{"compound": "MoSi2-type Au2Al", "space_group": "I4/mmm", "system": "-1% biaxial strain in the (001) plane", "method": "PBEsol+SOC", "mean atomic volume [Å^3/atom]": 15.9}